Calculated properties

formula  case  method  remark  result
B_Si defect near the polar-face SiO2/4H-SiC interface  1.5 Å into the 4H-SiC from interface 2, the C face, (000-1), of 4H-SiC against SiO2, at a site bonded to 4 C  hybrid DFT (HSE06)  one site in one model; this method missed its lab check; includes rebonding  vertical level above valence band of 4H-SiC (charge 0 to -1) 2.57 eV; relaxation energy after the vertical transition (charge 0 to -1) 1.60 eV; vertical level above valence band of 4H-SiC (charge -1 to 0) 0.24 eV; relaxation energy after the vertical transition (charge -1 to 0) 0.73 eV; mass-weighted displacement ΔQ between the charge states (0/-1) 2.6 amu^½ Å
a Si vacancy near the interface of Al2O3 on 4H-SiC(0001)  5.9 Å into the 4H-SiC from interface 1, the Si face, (0001), of 4H-SiC against Al2O3, at a site bonded to 4 C  hybrid DFT (HSE06)  one site in one model; the defect moves or rebonds away from this site; this method missed its lab check; includes rebonding  vertical level above valence band of 4H-SiC (charge +1 to 0) 2.73 eV; relaxation energy after the vertical transition (charge +1 to 0) 0.70 eV; vertical level above valence band of 4H-SiC (charge 0 to +1) 1.47 eV; relaxation energy after the vertical transition (charge 0 to +1) 0.56 eV; mass-weighted displacement ΔQ between the charge states (+1/0) 10.7 amu^½ Å